Simulation summary

DFT (r2SCAN) run on Na3SbO4 [P2/c], element: Na finished: sodium binding energy (weakest-bound atom) = 4.22 eV, deinsertion voltage for the most easily removed sodium atom = 4.22 V, effective volume of the most weakly bound Na atom = -3.0 Å^3, change in total magnetic moment of the cell on removing one Na atom = 1 Bohr magnetons, V_onset for Na extraction = 4.22 V
DFT (r2SCAN) run on NaNbSiO5 [P21/c], element: Na finished: sodium binding energy (weakest-bound atom) = 5.52 eV, deinsertion voltage for the most easily removed sodium atom = 5.52 V, effective volume of the most weakly bound Na atom = -4.0 Å^3, change in total magnetic moment of the cell on removing one Na atom = 1 Bohr magnetons, V_onset for Na extraction = 5.52 V
DFT (r2SCAN) run on Na3CdSbO5 [P-1], element: Na finished: sodium binding energy (weakest-bound atom) = 4.10 eV, deinsertion voltage for the most easily removed sodium atom = 4.10 V, effective volume of the most weakly bound Na atom = -0.6 Å^3, change in total magnetic moment of the cell on removing one Na atom = 1 Bohr magnetons, V_onset for Na extraction = 4.10 V